Calculated properties

formula	symmetry	case	functional	remark	CBM effective mass [m_e]
monoclinic SnPtS4	C2/m	+3% (001) biaxial strain	PBE+D3(BJ)	-	0.45
hexagonal MgIn2SiO6	P-6m2	fixed MgIn2GeO6 cell	GGA-PBE	doubtful: the gap is so narrow that the bands may be inverted	0.17